Simulation summary

ThPdSn (P-62m) by r²SCAN -> formation energy per atom -0.83 eV atom⁻¹
Li2PdH3 (Immm) by r²SCAN -> calculated density 3.75 g/cm^3, formation energy with respect to competing phases 16 meV/atom, atomization energy per atom 2.78 eV atom⁻¹, DOS at the Fermi level 0.12 per eV per atom